DFT results

Ge2Te5 (C2/m, no. 12); r2SCAN0; calculated minimum direct energy gap 1.315 eV
Ni6Pd2Sn3Sb (Pmm2, no. 25), under uniaxial strain of -0.5% in the [001] direction; rMS-RPBEl; density of states within about 0.4 eV of the Fermi energy 0.649 states/eV per atom
Fr3RbCu4 (Pmmm, no. 47); r²SCAN; maximum distance from Cu to its first-shell neighbors 4.412 angstrom
SrScAgTe3 (C2/m, no. 12); HSE; calculated minimum direct energy gap 1.064 eV
Fe8Pt6CoPd (P-1, no. 2); r²SCAN; cell volume per atom 14 Å³ per atom
Cs2GeClBr3 (Immm, no. 71); DFT-LDA (remark: doubtful); reflectivity R(λ = 589 nm) 16.07 %; imaginary part of the refractive index at 589 nm 0.302
Na2MnSnSe4 (I-4, no. 82), under uniaxial strain of -2.4% in the [001] direction; PBEsol+DMFT; largest long-lived d-shell local moment in the paramagnetic state 4.738 μ_B; highest instantaneous on-site magnetic moment of the d electrons 4.766 μ_B
Hf5ZrC2P2 (Amm2, no. 38), -1.5% isotropic strain within the (100) plane; r2SCAN-L; density of states within about 0.2 eV of the Fermi energy 0.328 states/eV per atom
BeAg2SnTe3S (P1, no. 1); HSE; lattice parameter a 6.134 angstrom; b-axis lattice constant 6.272 angstrom; c 7.174 angstrom; ρ 5.663 g/cm³; nearest-neighbor distance averaged over all atoms 2.402 angstrom
MoCr2Ge (Ama2); vdW-DF2; density of states within about 0.2 eV of the Fermi energy 0.723 states/eV per atom
ErAgIn (P-62m, no. 189); MACE-MPA-0 (machine-learned potential); isotropic shear modulus μ (Hill approximation) 34.69 GPa; Hill Young's modulus EH 88.29 GPa; elastic stiffness constant C11 118.0 GPa; elastic stiffness constant C12 43.28 GPa; elastic stiffness constant C13 45.82 GPa; elastic stiffness constant C33 83.67 GPa
CoAg2PdIn2 (P3m1, no. 156); PET-OMat-S (machine-learned potential); bulk modulus B0 97 GPa
RhAu (I41/amd); r²SCAN; enthalpy of formation 0.2 eV atom⁻¹
ZnZr4In5 (P4/mmm, no. 123); HSEsol; calculated band gap 0.0 eV
BeZnSi2As4 (C2); HSE; cell volume per atom 20 Å³ per atom
In2TeS (P4/mmm, no. 123); DFT-LDA; cell volume per atom 25 Å³ per atom
MnFe6Al5 (Cmmm), -3% biaxial strain in the (001) plane; GGA-PBEsol (remark: doubtful); spin polarisation in the vicinity of the Fermi level -13.73 %; elastic strain energy 20.66 meV per atom
CuBGeS4 (I-4, no. 82); vdW-DF-cx; calculated minimum direct energy gap 1.704 eV
FePdAl2 (P4/mmm); HSE (remark: without LO-TO splitting); maximum zone-center phonon frequency (no LO-TO splitting) 453 1/cm
PbCdSn2S4 (Imma, no. 74); AM05 (remark: doubtful: it includes the strain energy of another functional's geometry); enthalpy of formation -0.5 eV atom⁻¹
ZrTiPd2Si2 (R3m, no. 160); r²SCAN; enthalpy of formation -0.8 eV atom⁻¹
PdTl2Br4Cl2 (I4/mmm, no. 139); GGA-PBEsol; cell volume per atom 27 Å³ per atom
MnCu2Zn (P4/mmm, no. 123); r²SCAN (remark: doubtful: it includes the strain energy of another functional's geometry); enthalpy of formation 0.0 eV atom⁻¹
MnGe4S5 (I4), on the lattice of MnGe4Se5; PET-OMat-S (machine-learned potential); isotropic shear modulus μ (Hill approximation) 9.58 GPa; Hill Young's modulus EH 23.30 GPa; elastic stiffness constant C11 33.08 GPa; elastic stiffness constant C12 0.17 GPa; elastic stiffness constant C13 2.08 GPa; elastic stiffness constant C33 51.39 GPa